Computed values

r2SCAN+rVV10 run on orthorhombic KAgZnSe2 [Cmme] finished: average Bader volume per K atom = 23.3 Å³, average Bader volume per Ag atom = 23.8 Å³, average Bader volume per Zn atom = 13.8 Å³, average Bader volume per Se atom = 34.7 Å³
r2SCAN+rVV10 run on Cs2Rb2CdSb2 [R-3m] finished: average Bader volume per Cs atom = 45.6 Å³, average Bader volume per Rb atom = 36.4 Å³, average Bader volume per Cd atom = 43.8 Å³, average Bader volume per Sb atom = 66.3 Å³
r2SCAN+rVV10 run on rhombohedral Ac2SnAt2 [R-3m] finished: average Bader volume per Ac atom = 29.7 Å³, average Bader volume per Sn atom = 50.4 Å³, average Bader volume per At atom = 58.5 Å³
r2SCAN run on BaInGe2 [Pnma] finished: average Bader volume per Ba atom = 28.5 Å³, average Bader volume per In atom = 28.2 Å³, average Bader volume per Ge atom = 28.0 Å³
r2SCAN run on monoclinic Hf2AlGe [P21/m] finished: average Bader volume per Hf atom = 16.4 Å³, average Bader volume per Al atom = 16.5 Å³, average Bader volume per Ge atom = 24.5 Å³
r2SCAN run on VPd9Bi2 [P4/mmm] finished: average Bader volume per V atom = 10.5 Å³, average Bader volume per Pd atom = 16.5 Å³, average Bader volume per Bi atom = 18.7 Å³
r2SCAN run on LaRu2B2 [Fddd] finished: average Bader volume per La atom = 20.5 Å³, average Bader volume per Ru atom = 17.6 Å³, average Bader volume per B atom = 10.0 Å³
r2SCAN+rVV10 run on CsMo3Se3 [P63/m] finished: average Bader volume per Cs atom = 36.2 Å³, average Bader volume per Mo atom = 14.6 Å³, average Bader volume per Se atom = 32.5 Å³
r2SCAN+rVV10 run on monoclinic Sr3IrSb3 [C2/m] finished: average Bader volume per Sr atom = 20.6 Å³, average Bader volume per Ir atom = 29.1 Å³, average Bader volume per Sb atom = 40.0 Å³
r2SCAN run on monoclinic Eu2AmTaO6 [P21/c] finished: average Bader volume per Eu atom = 17.4 Å³, average Bader volume per Am atom = 18.1 Å³, average Bader volume per Ta atom = 9.1 Å³, average Bader volume per O atom = 13.8 Å³
r2SCAN+rVV10 run on BaPb2MnSe4 [Cmcm] finished: average Bader volume per Ba atom = 28.5 Å³, average Bader volume per Pb atom = 25.5 Å³, average Bader volume per Mn atom = 14.5 Å³, average Bader volume per Se atom = 35.2 Å³
r2SCAN+rVV10 run on trigonal Ba2YS3 [P-3m1] finished: average Bader volume per Ba atom = 26.8 Å³, average Bader volume per Y atom = 16.2 Å³, average Bader volume per S atom = 32.1 Å³
r2SCAN run on trigonal K2VS2F [P-3m1] finished: average Bader volume per K atom = 19.5 Å³, average Bader volume per V atom = 10.2 Å³, average Bader volume per S atom = 26.9 Å³, average Bader volume per F atom = 17.7 Å³
r2SCAN run on hexagonal YbCuSi [P63/mmc] finished: average Bader volume per Yb atom = 15.7 Å³, average Bader volume per Cu atom = 17.4 Å³, average Bader volume per Si atom = 22.7 Å³
r2SCAN+rVV10 run on C12H10N2O5 [P-1] finished: average Bader volume per C atom = 9.7 Å³, average Bader volume per H atom = 4.9 Å³, average Bader volume per O atom = 16.8 Å³, average Bader volume per N atom = 10.0 Å³
r2SCAN run on monoclinic K2BaZn2O4 [C2/m] finished: average Bader volume per K atom = 21.3 Å³, average Bader volume per Ba atom = 23.6 Å³, average Bader volume per Zn atom = 13.7 Å³, average Bader volume per O atom = 17.1 Å³